First-principles data

Crystal & Space group & System & Method & Remark & Result \\
\hline
rhombohedral Sb₈Te₃ & #166 & - & r²SCAN+D4 & - & atomic volume 31.8 A^3/atom \\
trigonal Ge₂Pt₄Rh₃Ru₃ & #156 & - & r²SCAN+rVV10 & the magnetic order is undecided & largest atomic magnetic moment 0.57 μB; net magnetization 0.14 T; magnitude of the spin polarization at the Fermi level 8 %; ferromagnetic stabilization energy relative to the lowest competing magnetic order -1 meV per magnetic atom \\
orthorhombic Ba₄O₈Pd₂Zr(0 0 1) slab & #71 & slab: large & the study of adsorption in HSE06 (starting from r²SCAN's structures) & - & CO adsorption energy (HSE06) -0.67 eV \\
orthorhombic calcium zirconate & #62 & - & hybrid DFT (HSE06) & - & calculated lowest direct bandgap 5.64 eV; calculated band gap with SOC 5.63 eV \\
tetragonal ordered ZnTe₀.₈Se₀.₂ & #82 & - & DFT (r2SCAN) & - & shear modulus G 26 GPa; Young modulus 67 GPa \\
hexagonal C₃GaNSi₃ & #186 & - & DFT (r2SCAN) & - & calculated energy band gap 2.28 eV \\
cubic AlCuSc₂(1 1 1) slab & #225 & - & DFT (r2SCAN) & - & E_surf 1.41 J/m2 \\
orthorhombic ordered W₃Ge₀.₅Si₀.₅ & #51 & - & DFT (r2SCAN) & - & shear modulus G 168 GPa; Young modulus 419 GPa \\
tetragonal BaCo₅La₂NiSi₆ & #119 & - & DFT (r2SCAN) & the magnetic order is undecided & largest atomic magnetic moment 1.17 μB; net magnetization 0.00 T; magnitude of the spin polarization at the Fermi level 0.00 %; ferromagnetic stabilization energy relative to the lowest competing magnetic order -1 meV per magnetic atom \\
LiBC & P63/mmc & - & hybrid DFT (HSE06) & - & calculated energy band gap 1.60 eV \\
monoclinic La₂O₉Ti₃ & #12 & - & hybrid DFT (HSE06) & - & calculated band gap with SOC 3.56 eV \\
orthorhombic CaO₄Sb₂ & #57 & - & DFT (r2SCAN) & - & net magnetic moment μ 0.00 Bohr magnetons per atom \\
monoclinic ordered Hf₀.₅Zr₀.₅Se₂ & #15 & - & r²SCAN+rVV10 & - & net magnetic moment μ 0.00 Bohr magnetons per atom \\
tetragonal CdMgTe₄Zn₂ & #82 & - & r²SCAN+rVV10 & - & density 5.22 g/cm3; signed distance to the hull of all other phases (positive above) 10 meV atom⁻¹; cohesive energy 2.71 eV/atom \\
monoclinic CdCuLiS₂Se₂Si & #5 & - & hybrid DFT (HSE06) & - & calculated lowest direct bandgap 2.45 eV; calculated band gap with SOC 2.42 eV \\
rhombohedral Co₃SiZr₂ & #166 & - & DFT (r2SCAN) & - & formation enthalpy -0.47 eV/atom \\
RuOs2Te6 & Pbca & - & r²SCAN+rVV10 & - & net magnetic moment μ 0.00 Bohr magnetons per atom \\
monoclinic BiO₉Ta₃ & #11 & Cuᵢ & r²SCAN, against HSE06's band edges & - & depth of the donor charge transition level from the CBM 0.38 eV; depth ΔE of the deepest defect level from the closer of Ec and Ev 2.02 eV; acceptor CTL w.r.t. VBM 3.87 eV \\
triclinic Ca₂Cl₅Cs(0 1 1) slab & #2 & - & r²SCAN+rVV10 & - & E_surf 0.22 J/m2 \\
rhombohedral Li₂₃N₂₃Zr₁₂ & #146 & neutral V_N, N-rich conditions & DFT (r2SCAN) & - & E_form 4.31 eV \\
Gd3AlS6 & Cmc21 & (110) surface & DFT (r2SCAN) & - & E_surf 0.62 J/m2 \\
TaNbO4 & P21 & - & G0W0 with spin-orbit coupling & - & calculated energy band gap 1.06 eV \\
triclinic As₇CGeIn₇S₃₂(1 1 1) slab & #1 & - & r²SCAN+rVV10 & may be polar & E_surf 0.47 J/m2 \\
monoclinic AlGeO₆TiTl & #5 & - & DFT (r2SCAN) & - & self-trapping energy of the electron polaron 1.05 eV; electron polaron level depth (E_CBM − ε_pol) 2.36 eV; energy gain from electron self-localization on a metal or metalloid atom 1.05 eV \\